Calculated properties

When a free-standing (110) slab of tetragonal (P42/nmc) HfO2 with 6 cation layers (Miller indices refer to a 3.6 × 3.6 × 5.2 Å cell, 1 O per 26 Å² cell on each surface replaced by 2 F each) is calculated with r2SCAN+rVV10 (remark: not checked against measurements), the E(parent bulk) − E(monoclinic P21/c bulk) is 127.8 meV per cation.
We ran LDA on r2SCAN+rVV10 geometries on a substrate-free ZrO2 film with a thickness of 6 cation layers, cut parallel to the (001) plane of the polar Pca21 crystal (bulk polarization along c, 1×2 supercell, OH⁻ on the positive termination and H⁺ on the negative one, each at a coverage of 3 per 53 Å² cell) (remark: not checked against measurements) and found that its E(parent bulk) − E(monoclinic P21/c bulk) is 40.1 meV per cation.
We ran r2SCAN+rVV10 on a free-standing (100) slab of tetragonal (P42/nmc) Hf0.5Zr0.5O2 with 8 cation layers (cations ordered in alternating Hf and Zr planes, 1 H2O added to each face of the 37 Å² surface cell, Miller indices for a 3.6 × 3.6 × 5.2 Å cell) (remark: not checked against measurements) and found that its E(parent bulk) − E(monoclinic P21/c bulk) is 94.5 meV per cation.